compound	symmetry	system	functional	remark	result
N dangling bond (backed by two Ga and one Al) with S in place of the N near the interface of Al2O3 on Al0.25Ga0.75N(0001)	-	1.3 Å into the Al0.25Ga0.75N from interface 2, the N face, (000-1), of Al0.25Ga0.75N against Al2O3	r²SCAN	one site in one model; not checked against measurements	passivation reaction energy (negative if exothermic) exchanging atoms with orthorhombic S8 and N2 molecules (Fermi level at mid-gap of Al0.25Ga0.75N) -1.28 eV
low-density amorphous InGaZnO4 (5.53 g/cm³)	-	Zn atom (bonded to 4 O; 2.35 Å from the defect) at interstitial H (charge -1; as a hydroxyl; nearest metals Ga at 2.3 Å, Zn at 2.4 Å, Zn at 2.7 Å, Ga at 2.8 Å and In at 2.9 Å)	r²SCAN	not checked against measurements; a learned potential made the glass; metals trap two of the electrons, and in HSE06 such forms are almost never as stable as charge +1; without the cell's charged background, about 0.2 eV higher per unit of positive charge; with the core hole its sign may differ	Zn 1s XPS binding energy shift (initial-state approximation) referenced to the mean of all Zn sites in the defect-free film 0.21 eV; initial-state ΔBE(Zn 1s) vs. the same atom without the defect -0.16 eV
Al0.67Sc0.33N (wurtzite), Y content 8.33% of cation sites	-	(0001) film at -3% biaxial strain, one quasi-random Al28Sc16Y4N48 cell	r2SCAN+rVV10	-	mean Born effective charge of nitrogen at right angles to the c axis -2.83 e; average Born effective charge of N along the c axis -2.93 e
wurtzite AlN	P63mc	Mn migration by the interstitial mechanism, path: the lowest for long-range travel within one plane, charge +2	r²SCAN	the supercell may bias an open shell's anisotropy; not checked against measurements	rate of change of the diffusion barrier with equibiaxial tensile strain in the (001) plane 83 meV/%; minimum strain derivative of the migration barrier over orientations, uniaxial stress along [100] (tensile strain positive) 28 meV/%; maximum strain derivative of the migration barrier over orientations, uniaxial stress along [100] (tensile strain positive) 32 meV/%
OH-terminated amorphous SiO2 (4.1 OH nm⁻²)	-	reaction O-H* + Hf(NEtMe)4 → O-Hf(NEtMe)3* + HNEtMe (Hf(NEtMe)4 = tetrakis(ethylmethylamido)hafnium) at a full inhibitor layer of acetic acid (bound by AcOH + OH* → C2H3O2* + H2O; 3.4 per nm²), less one molecule per cell,, 1.45 nm² cell	rev-vdW-DF2//r2SCAN+rVV10	not checked against measurements; one patch of a glass that a learned potential made; the slab has a lower form	energy change of reaction from isolated reactants to adsorbed products -1.88 eV
NbCl5 on the hydroxylated (0001) face of alpha-phase Al2O3 bearing 15.3 bridging OH nm⁻²	-	coverage 0.73 per nm², intact	r2SCAN+rVV10	a bond of the surface opens	min. d(Nb–O), adsorbate Nb to surface O 2.05 Å; closest H···Cl hydrogen-bonding contact, surface O-H as donor 2.13 Å; largest Δr(Nb–Cl) upon adsorption 0.093 Å
a-Si3N4 slab terminated by NH2 (4.3 nm⁻²) and NH (4.3 nm⁻²)	-	reaction [C5H7O2]* + Ru(PhEt)(Et-chd) → [C5H7O2]Ru(PhEt)* + Et-chd (Ru(PhEt)(Et-chd) = (1-ethyl-1,4-cyclohexadiene)(ethylbenzene)ruthenium) at a full inhibitor layer of acetylacetone (enol) (bound by Hacac + NH2* → C5H7O2* + NH3; 3.4 per nm²), 1.16 nm² cell, gas at 10 Pa	transition-state theory on r2SCAN+rVV10	not checked against measurements; crowded by its periodic images; from a constrained structure, not a true saddle; its edge-sharing tetrahedra may be unusually reactive; one patch of a glass that a learned potential made; the products lie above the transition state; the slab has a lower form; with estimated vibrations	Arrhenius activation energy of the reaction from the adsorbed state at 250 °C 2.21 eV; lg(A/s⁻¹) for the forward reaction of the adsorbed reactant, T = 250 °C 15.5; log10 k_fwd (k_fwd in s⁻¹, adsorbed reactant) at 250 °C -5.8
Al3O3N (amorphous)	-	reaction Al-O + H2O → Al-OH + H-O of one molecule with one Al-O bond, at one 1.74 Å bond picked for a low transition state, with the attacked Al bonded to 3 O and 1 N, and the leaving O to 3 Al at angles of 117° and 126° to the bond	transition-state theory on r2SCAN+rVV10	not checked against measurements; a learned potential made the glass; other bonds change too; the search is unsure in glasses with a metal; includes the molecule's move from another atom, where it may react more easily; the attacked bond doesn't fully break; no tunnelling or back reaction	log10 of the rate constant in s⁻¹ from the pre-reaction complex at 400 °C 8.5; log10 of the rate constant in s⁻¹ from the pre-reaction complex at 900 °C 10.7
NiSi	Pnma	B migration by the interstitial mechanism, in the fastest direction, along [100], under 1 bar each of B2H6 and H2, as if the solution stayed dilute and no compound formed	PBEsol + harmonic transition-state theory on rescaled r2SCAN geometries and vibrations	not checked against measurements; a lower path may have been missed	log10 P (permeability in atoms/m/s, T = 100 °C) -10.6; log10 P (permeability in atoms/m/s, T = 400 °C) 6.6; log10 P (permeability in atoms/m/s, T = 800 °C) 14.6
gaseous WCp(CO)2(NO)⁺	-	cation of: dicarbonyl(cyclopentadienyl)(nitrosyl)tungsten	ωB97M-V//ωB97X-D3(BJ)	-	ground-state spin multiplicity (2S + 1) 2
Mo	Im-3m, #229	surface step with line direction [-111] on the (211) plane, unreconstructed, one layer high, from the vicinal (523) surface with terraces 11.1 Å wide, mean over the Mo atoms with 12 neighbours within 3.25 Å	GGA-PBEsol	-	outward relaxation perpendicular to the vicinal surface relative to the bulk-terminated position 0.03 Å; average change from bulk in the lengths of bonds to neighboring atoms -0.8 %; mean energy of the filled d states (E_F set to zero) -2.58 eV
gaseous chlorotrimethylsilane (SiMe3Cl)	-	Si atom (bonded to 3 C and Cl), isolated molecule	r2SCAN ΔSCF on r2SCAN+rVV10 geometries	-	E_B(Si 2p3/2) (E_vac = 0, calibrated to one experimental line) 106.91 eV; XPS chemical shift of Si 2p3/2 vs. Si bonded to 4 H in SiH4(g) -0.19 eV; Si 2p3/2 CLS in the initial-state approximation, relative to Si bonded to 4 H in an isolated SiH4 molecule 0.39 eV; final-state component ΔE_final of the Si 2p3/2 shift from Si bonded to 4 H in SiH4 gas -0.58 eV
clean (111) facet of Cu	-	reaction BuSH → SH* + C4H9* (BuSH = butanethiol), 0.88 nm² cell	r2SCAN+rVV10	not checked against measurements	reaction energy from the separated reactants to the adsorbed products, with the surface annealed -1.34 eV
hydroxylated monoclinic ZrO2(-111), with 4.5 bridging OH per nm²	-	surface O atom (bonded to Zr, and to Zr of the adsorbate; accepting an H bond from O; 0.3 Å above the adsorbate-free surface's top heavy atom) beside the adsorbed product of the step O-H* + ZrCp(NMe2)3 → O-Zr(C5H5)(NMe2)2* + HNMe2, coverage 0.75 per nm²	r2SCAN on r2SCAN+rVV10 geometries	the product may have lower forms	net Bader charge of the oxygen atom in the ground state -1.23 e; final-state Bader charge of O, including the core-hole charge -0.77 e
clean RuAl(110) surface with an adsorbed Mo_5 cluster	-	lowest flat-lying form	GGA-PBEsol	-	shortest intracluster Mo–Mo distance 2.28 Å; shortest adsorbate–Ru(surface) distance 2.43 Å; net atomic charge summed over the cluster, Bader method -0.08 e; total Hirshfeld spin moment of the cluster 0.0 Bohr magnetons; cluster–support adhesion energy, E_adh (gas-phase cluster fixed in the adsorbed geometry as reference, positive for binding) 16.81 eV
polar o-phase (Pca21) Hf0.5Zr0.5O2 (111) film with 2 layers of metal ions and vacuum on both sides	-	polar axis c, Hf and Zr in alternate planes, bare	r2SCAN+rVV10	not checked against measurements	average bond length of 2-fold coordinated O at the positive polar surface 2.02 Å; ⟨q_Bader⟩ of O_2c at the positive polar surface -1.28 e; average bond length of 3-fold coordinated O at the positive polar surface 2.16 Å; ⟨q_Bader⟩ of O_3c at the positive polar surface -1.34 e; average bond length of 4-fold coordinated O at the positive polar surface 2.19 Å; ⟨q_Bader⟩ of O_4c at the positive polar surface -1.34 e
(NH2 + H)/GaN(10-10) at a coverage of one NH2 on each surface Ga and one H on each surface N	-	reaction N-GaMe2* + NH2 → N-GaMe(CH2)* + NH3 (hydrogen abstraction by a radical; following N-H* + GaMe3 → N-GaMe2* + CH4; the grafted Ga is bonded to one N and one NH2 of the surface), 0.99 nm² cell	HSE06-D3(BJ)//r2SCAN+rVV10	not checked against measurements; no other adsorption site was searched	reactant adsorption energy (negative if bound) -0.22 eV
amorphous phase of In-Ga-Zn-O with 1:1:4 cation stoichiometry	-	O atom (bonded to 1 In, 1 Ga and 2 Zn; 3.44 Å from the defect) at an O vacancy (charge +2; the missing O was bonded to 2 Ga and 1 Zn; nearest metals Zn at 2.6 Å, Ga at 3.0 Å, Zn at 3.1 Å, Ga at 3.1 Å and In at 3.1 Å)	HSE06 on r2SCAN geometries	such values missed their lab check; a learned potential made the glass; includes a lasting rearrangement of the glass	nuclear quadrupole coupling constant C_Q of ¹⁷O 3.88 MHz
N in place of O in the a-Al2O3 stack between W(110) electrodes, with an added 6.2 O/nm²	-	1.2 Å from the electrode's outer plane at interface 1, at a site bonded to 1 Al + 3 W, 8.8×10¹³ per cm²	HSE	one site in one model; only its sign was checked against measurements	shift of the metal/oxide barrier for electrons (positive toward higher effective work function) 0.11 eV
w-AlN with Mg at 18.8% of the metal sites and charge-balancing vacancies at 6.25% of the N sites	-	stress-free, one quasi-random Al39Mg9N45 cell, single domain	r2SCAN+rVV10	not checked against measurements	e33 1.93 C m⁻²; e31 -0.57 C m⁻²; e15 -0.31 C m⁻²; effective thin-film piezoelectric coefficient e31,f -1.37 C m⁻²
hydroxylated m-HfO2(-111) with terminal and bridging OH coverages of 2.3 and 2.3 nm⁻²	-	surface O atom (bonded to 2 Hf, and to Hf of the adsorbate; 0.6 Å below the adsorbate-free surface's top heavy atom; one of 2 alike) beside the adsorbed product of the step O-H* + (O)2Hf(C5H5)(NMe2)* → (O)3Hf(C5H5)* + HNMe2 (earlier: HfCp(NMe2)3 binds at O-H and loses NMe2 as HNMe2, then the grafted group loses NMe2 as HNMe2 to another O-H), coverage 0.76 per nm²	r2SCAN ΔSCF on r2SCAN+rVV10 geometries	its lab check passed, but had no case like this; the product may have lower forms	O 1s BE (vs. E_vac of the adsorbate-free surface, one-point calibration to experiment) 535.65 eV; O 1s core-level shift with respect to the substrate line 0.45 eV; O 1s initial-state shift vs. the substrate line 0.34 eV; relaxation contribution to the O 1s chemical shift with respect to the substrate peak 0.11 eV
amorphous phase of In-Ga-Zn-O with 1:1:2 cation stoichiometry	-	O atom (bonded to 1 In, 1 Ga and 2 Zn; 3.10 Å from the defect) at an O vacancy holding one H (charge -1; as H on metal; the missing O was bonded to 3 In and 1 Zn; nearest metals Zn at 1.9 Å, In at 2.2 Å, In at 2.6 Å, In at 3.1 Å and Zn at 3.7 Å)	LAK on r2SCAN geometries	such values missed their lab check; a learned potential made the glass; metals trap two of the electrons, and in HSE06 such forms are almost never as stable as charge +1; includes a lasting rearrangement of the glass	nuclear quadrupole coupling constant C_Q of ¹⁷O 2.77 MHz
bond scission in a free InF(OH)2 molecule to form InF(OH) and OH	-	-	B2GP-PLYP-D3(BJ)//ωB97X-D3(BJ)	not checked against measurements	BDE at 0 K 3.45 eV
β-Ga2O3	C2/m	Ni on Ga's site, octahedral Ga site, charge -1, 2 unpaired electrons, no free-carrier scattering, 1e20 defects/cm³, averaged over directions	PBEsol (partly with r2SCAN force constants) + T-matrix and Boltzmann transport	the same calculation in r2SCAN missed its lab check on dopants that give free carriers; the defect's scattering is probably a little low; leaves out scattering by the defect's spin or reorientation	LTC at room temperature with the defect modelled solely by changes in interatomic force constants 16.5 W m⁻¹ K⁻¹